| crystal | symmetry | system | theory | remark | surface energy per unit area [J m-2] | experimental value |
|---|---|---|---|---|---|---|
| CdHfF₆ (cadmium hafnium fluoride) | Fm-3m | (001) slab, 4.2 Å slab | r2SCAN | - | 0.39 | - |
| (001)-oriented intermetallic Pt₃Sn₄ surface | C2/m | 16.2 Å slab | PET-OMat-S (machine-learned potential) | - | 0.71 | - |
| Y₅ScN₆ (yttrium scandium nitride) | C2/m | (010) slab, 5.1 Å slab | PBEsol | - | 2.62 | - |
| Na2TaVSe4 | P-6m2 | (11-20) surface, 5.2 Å film | vdW-DF | doubtful: it includes the strain energy of another functional's geometry | 0.55 | - |
| (100)-oriented intermetallic La₂Ni₂In surface | P4/mbm | 3.8 Å slab | r2SCAN | - | 1.01 | - |
| (110)-oriented intermetallic ZrCoNiSn surface | F-43m | 4.4 Å slab | MACE-MPA-0 (machine-learned potential) | - | 1.30 | - |
| CaO | P63/mmc | (0001) surface, 9.5 Å film | HSE06 | - | 0.64 | CaO (Fm-3m): mean surface energy = 1.31 J/m² (heat of solution) |
| (100)-oriented intermetallic TiTaCu surface | P4/nmm | 8.0 Å slab | EAM (force field) | - | 1.88 | - |